First-principles data

formula & symmetry & system & theory & result \\
\hline
BaLi2SiSe4 & I-42m & carriers: holes & a model fitted to full electron-phonon transport (PBEsol, on bands fitted to HSE06's, with spin-orbit coupling) & best power factor with holes, as a mean over directions, by a model fitted to full matrix elements 3.0 μW/(cm K²) \\
Ga2AlO4 & C2/m & - & r2SCAN & density 4.47 g/cm³; energy above competing phases 21 meV/atom; cohesive energy 5.35 eV/atom \\
Be2SnGeP4 & I-4 & temperature: 300 & Boltzmann equation in r²SCAN & mean lattice thermal conductivity in r2SCAN at 300 K 39.6 W/(m K); lattice thermal conductivity in its worst direction at 300 K by the Boltzmann equation in r2SCAN 35.73 W/(m K); ratio of the best direction's lattice thermal conductivity to the worst's at 300 K by the Boltzmann equation in r2SCAN 1.16; mean width of the phonons, as a share of their frequency, at 300 K by the Boltzmann equation in r2SCAN 0.26 %; share of the lattice thermal conductivity that is tunnelling between modes at 300 K by the Boltzmann equation in r2SCAN 0.15 % \\
AgScTe2 & R-3m & - & r2SCAN & net magnetic moment 0.0 μB per atom \\